Simulation summary

Within r2SCAN, GaAl5N3As3 (space group P3m1) is found to have a mean density of states in a window of roughly ±0.4 eV centred on EF of 0.077 states/eV per atom.
chromium molybdenum oxide (Cr2MoO9) (space group #65) (under 5 GPa) was studied in PBE (remark: doubtful), where its volume equals 13.3 Å3/atom.